HSE06 on r²SCAN+rVV10 geometries run on Pbcn Hf0.5Zr0.5O2 (001) slab in vacuum (2 cation layers), indexed with a = 5.0 Å, b = 5.7 Å, c = 5.2 Å, alternating Hf/Zr layers, no adsorbates (remark: not checked against measurements) finished: total energy of the corresponding bulk phase relative to the bulk m-phase (P21/c) = 84.5 meV per cation
PBEsol on r²SCAN+rVV10 geometries run on a free-standing (101) film of 5 cation layers cut from tetragonal (P42/nmc) ZrO2, indexed on a 3.6 × 3.6 × 5.2 Å cell, with 4 × (O replaced by 2 F) on each face per 45 Å² cell (remark: not checked against measurements) finished: total energy of the corresponding bulk phase relative to the bulk m-phase (P21/c) = 78.7 meV per cation